Computed values

Within DFT (r2SCAN), an isolated [001] nanowire with a diameter of 0.59 nm, made of Mo2N in #141 (wire stoichiometry Mo12N6, 18 atoms in the 1D unit cell) is found to have a mean change in bond length after relaxation, relative to the as-cut structure of 1.2 % and a greatest width of the nanowire between atomic centres of 4.9 Å.
A free-standing 0.62 nm diameter [110] nanowire of CoSi2 in Fm-3m (9 atoms per repeat, as Co3Si6) was studied in DFT (r2SCAN) (remark: magnetic here, unlike the bulk, perhaps spuriously), where its mean change in bond length after relaxation, relative to the as-cut structure equals -1.4 % and its greatest width of the nanowire between atomic centres equals 4.8 Å.
Within DFT (r2SCAN), a free-standing 0.95 nm diameter [110] nanowire of PtAl in P213 (34 atoms per repeat, as Al17Pt17) (remark: partly reconstructed from the ideal cut) is found to have a mean change in bond length after relaxation, relative to the as-cut structure of -1.3 % and a greatest width of the nanowire between atomic centres of 8.6 Å.
Within DFT (r2SCAN), an isolated [100] nanowire with a diameter of 0.62 nm, made of W in #229 (6 atoms per unit cell) is found to have a mean change in bond length after relaxation, relative to the as-cut structure of -4.2 % and a greatest width of the nanowire between atomic centres of 4.7 Å.
An isolated [2-1-10] nanowire with a diameter of 1.21 nm, made of WC in #187 (wire stoichiometry W16C16, 32 atoms in the 1D unit cell) was studied in DFT (r2SCAN) (remark: magnetic here, unlike the bulk, perhaps spuriously), where its mean change in bond length after relaxation, relative to the as-cut structure equals -2.1 % and its greatest width of the nanowire between atomic centres equals 11.1 Å.
An isolated [100] nanowire with a diameter of 0.45 nm, made of PtSi in #62 (wire stoichiometry Pt3Si3, 6 atoms in the 1D unit cell) was studied in DFT (r2SCAN) (remark: partly reconstructed from the ideal cut), where its mean change in bond length after relaxation, relative to the as-cut structure equals -2.1 % and its greatest width of the nanowire between atomic centres equals 4.5 Å.
Within DFT (PBEsol), an isolated [110] nanowire with a diameter of 0.46 nm, made of AlCo in #221 (wire stoichiometry Al3Co3, 6 atoms in the 1D unit cell) (remark: partly reconstructed from the ideal cut) is found to have a mean change in bond length after relaxation, relative to the as-cut structure of 2.3 % and a greatest width of the nanowire between atomic centres of 3.4 Å.
Within DFT (r2SCAN), a free-standing 2.11 nm diameter [111] nanowire of Mo in Im-3m (61 atoms per repeat) is found to have a mean change in bond length after relaxation, relative to the as-cut structure of -1.0 % and a greatest width of the nanowire between atomic centres of 20.1 Å.
Within DFT (r2SCAN), an isolated [100] nanowire with a diameter of 0.57 nm, made of Au in #225 (6 atoms per unit cell) (remark: partly reconstructed from the ideal cut) is found to have a mean change in bond length after relaxation, relative to the as-cut structure of 0.2 % and a greatest width of the nanowire between atomic centres of 3.5 Å.
An isolated [0001] nanowire with a diameter of 0.46 nm, made of Os in #194 (5 atoms per unit cell) was studied in DFT (r2SCAN) (remark: the relaxation wasn't fully converged; magnetic here, unlike the bulk, perhaps spuriously), where its mean change in bond length after relaxation, relative to the as-cut structure equals -7.3 % and its greatest width of the nanowire between atomic centres equals 2.6 Å.
An isolated [110] nanowire with a diameter of 1.15 nm, made of Cu in #225 (23 atoms per unit cell) was studied in DFT (r2SCAN), where its mean change in bond length after relaxation, relative to the as-cut structure equals -0.8 % and its greatest width of the nanowire between atomic centres equals 10.8 Å.
An isolated [010] nanowire with a diameter of 0.47 nm, made of IrSi in #62 (wire stoichiometry Ir2Si2, 4 atoms in the 1D unit cell) was studied in DFT (r2SCAN), where its mean change in bond length after relaxation, relative to the as-cut structure equals -5.5 % and its greatest width of the nanowire between atomic centres equals 3.3 Å.